Calculated properties

Q: What does r2SCAN give for He migration by the interstitial mechanism in Ni3Si [Pm-3m] (at the highest saddle for diffusion in three dimensions, He next to 1 Ni and 1 Si)?
A: The shortest He-Ni interatomic distance is 1.58 Å, the shortest He-Si interatomic distance is 1.83 Å, the distance between the He atom and the closest Ni site of the perfect lattice is 1.12 Å and the He jump distance is 2.03 Å.